DFT results

At the r²SCAN level, a (010)-oriented surface of BaNiF4 in Cmc2_1, no. 36 (d_slab = 21.6 Å) shows a specific surface energy of 0.4 J/m².

At the HSE06 level, the (11-20) surface of LiSrP in P63/mmc (10.9 Å film) shows a specific surface energy of 0.9 J/m².

At the HSE06 level, a (11-20)-oriented surface of Pt2AuZn7 in P3m1, no. 156 (d_slab = 4.3 Å) (remark: doubtful: it includes the strain energy of another functional's geometry) shows a specific surface energy of 0.8 J/m².

At the MACE-MPA-0 (machine-learned potential) level, the (110) surface of Hf3ZrFe4 in P4/mmm (8.8 Å film) shows a specific surface energy of 1.9 J/m².

According to HSE06, a (100)-oriented surface of BaCrO4 in I4_1/amd, no. 141 (d_slab = 11.7 Å) has a specific surface energy of 0.2 J/m².

At the PET-MAD-S 1.6 (machine-learned potential) level, the (100) surface of BaIrSnGe in P4/nmm (6.3 Å film) shows a specific surface energy of 0.8 J/m².

According to r²SCAN, a (110)-oriented surface of V3CoNi2 in P4/mmm, no. 123 (d_slab = 7.1 Å) has a specific surface energy of 2.9 J/m².

At the HSE06 level, a (110)-oriented surface of HfZr2Cu in P4/mmm, no. 123 (d_slab = 6.7 Å) (remark: doubtful: it includes the strain energy of another functional's geometry) shows a specific surface energy of 1.8 J/m².